Calculated properties

According to harmonic transition-state theory on r²SCAN+rVV10//rev-vdW-DF2, the reaction CH3CH2I* → CH3CHI* + H* on Ru(0001) precovered with 0.6 cymene per nm² (1.59 nm² cell, cymene: p-cymene) (remark: the same calculation in rev-vdW-DF2 missed its lab check on clean surfaces' barriers; only an estimate, as no saddle converged; further bonds break past the saddle) has a log10 kf(200 °C) in s⁻¹ of -1.0, a log10 kf(300 °C) in s⁻¹ of 1.5 and a log10 kf(400 °C) in s⁻¹ of 3.2.
According to harmonic transition-state theory on optB88-vdW//rev-vdW-DF2, the reaction Zr(N(CH3)2)2* → Zr(N(CH3)2)* + N(CH3)2* on Al-terminated D023-ZrAl3(110) (remark: the same calculation in rev-vdW-DF2 missed its lab check on barriers; a much lower path may exist; no saddle was found on the path) has a log10 kf(200 °C) in s⁻¹ of 2.4, a log10 kf(300 °C) in s⁻¹ of 4.3, a log10 kf(400 °C) in s⁻¹ of 5.7 and a log₁₀(k_−1/s⁻¹), reverse step, per site with θ = 1 for each reacting adsorbate, T = 300 °C of 4.1.
At the harmonic transition-state theory on optB88-vdW//rev-vdW-DF2 level, the reaction CH3* → CH2* + H* on Ru/Si-terminated CsCl-type RuSi(110) precovered with 8.2 CH3 per nm² (surface cell area 0.97 nm²) (remark: the same calculation in rev-vdW-DF2 missed its lab check on clean surfaces' barriers; the surface itself rearranges; the layer rearranges into a higher form than its reference, and a lower one may exist) shows a log10 kf(200 °C) in s⁻¹ of 9.7, a log10 kf(300 °C) in s⁻¹ of 10.3, a log10 kf(400 °C) in s⁻¹ of 10.6 and a log₁₀(k_−1/s⁻¹), reverse step, per site with θ = 1 for each reacting adsorbate, T = 300 °C of 9.0.
According to harmonic transition-state theory on r²SCAN+rVV10//rev-vdW-DF2, the reaction ScCp3* → ScCp2* + (Cp)* on Al/Sc-terminated Al3Sc(111) precovered with 2.5 (Cp) per nm² (2.03 nm² cell) (remark: the same calculation in rev-vdW-DF2 missed its lab check on clean surfaces' barriers; the surface itself rearranges; an adsorbed state may be short-lived; only an estimate, as no saddle converged; may be too fast, as any rise to the separated fragments isn't counted) has a log10 kf(200 °C) in s⁻¹ of 4.6, a log10 kf(300 °C) in s⁻¹ of 6.2 and a log10 kf(400 °C) in s⁻¹ of 7.3.
According to harmonic transition-state theory on RPBE//rev-vdW-DF2, the reaction of adsorbed Al(CH3)2Cl with adsorbed CuCl to form adsorbed Al(CH3)2Cl2 and an adsorbed copper atom on Al/Cu-terminated θ-CuAl2(101) (remark: the surface itself rearranges; the path's real top is probably higher; only an estimate, as no saddle converged) has a log10 of the site-normalized forward rate constant in s⁻¹ at unit coverages, 200 °C of 6.4, a log10 of the site-normalized forward rate constant in s⁻¹ at unit coverages, 300 °C of 7.4, a log10 of the site-normalized forward rate constant in s⁻¹ at unit coverages, 400 °C of 8.1 and a log₁₀(k_−1/s⁻¹), reverse step, per site with θ = 1 for each reacting adsorbate, T = 300 °C of 8.3.
According to harmonic transition-state theory on optB88-vdW//rev-vdW-DF2, the reaction of adsorbed H2O with adsorbed F to give adsorbed HF and adsorbed OH on Mo(321) pre-covered with 10.8 F atoms per nm² (surface cell area 1.11 nm²) (remark: the same calculation in rev-vdW-DF2 missed its lab check on clean surfaces' barriers) has a log10 of the site-normalized forward rate constant in s⁻¹ at unit coverages, 200 °C of 9.1, a log10 of the site-normalized forward rate constant in s⁻¹ at unit coverages, 300 °C of 9.4, a log10 of the site-normalized forward rate constant in s⁻¹ at unit coverages, 400 °C of 9.7 and a log₁₀(k_−1/s⁻¹), reverse step, per site with θ = 1 for each reacting adsorbate, T = 300 °C of 8.6.
At the harmonic transition-state theory on optB88-vdW//rev-vdW-DF2 level, the reaction cyclo[C(CH3)CH2CH2CHCH]* → MeCpH* + H* on Si-terminated HfSi(210) (axes b < c < a) (MeCpH: 1-methylcyclopentadiene) (remark: the same calculation in rev-vdW-DF2 missed its lab check on barriers) shows a log10 kf(200 °C) in s⁻¹ of 8.3, a log10 kf(300 °C) in s⁻¹ of 9.2, a log10 kf(400 °C) in s⁻¹ of 9.8 and a log₁₀(k_−1/s⁻¹), reverse step, per site with θ = 1 for each reacting adsorbate, T = 300 °C of 8.9.
According to harmonic transition-state theory on rev-vdW-DF2, the decomposition of CH3N(CH3)CH2C(CH3)O* into CH3N(CH3)CH2C(CH2)O* and H* over Ni/Si-terminated NiSi(010) (lattice constants ordered b < a < c) (remark: this method missed its lab check on barriers) has a log10 kf(200 °C) in s⁻¹ of 0.7, a log10 kf(300 °C) in s⁻¹ of 2.8, a log10 kf(400 °C) in s⁻¹ of 4.3, a log₁₀(k_−1/s⁻¹), reverse step, per site with θ = 1 for each reacting adsorbate, T = 300 °C of 6.4 and a reactive sticking coefficient at 300 °C (log10) of 0.0.